DFT results

4-fold vacancy next to a single Sr atom in polar HfO2 (Δμ(O) = −3 eV) / r²SCAN (Freysoldt) / thermal trap depth (1st electron): 1.63 eV / optical depth of the first trapped electron: 2.72 eV / effective Hubbard U of the defect: 0.480 eV / binding energy: 1.82 eV
single Sn dopant in Y2O3 at a relative chemical potential Δμ(O) of −3 eV / HSE06 / thermal trap depth (1st electron): 1.31 eV / relaxation energy (1st e⁻): 1.44 eV / optical depth of the first trapped electron: 2.75 eV / binding energy: 0.000 eV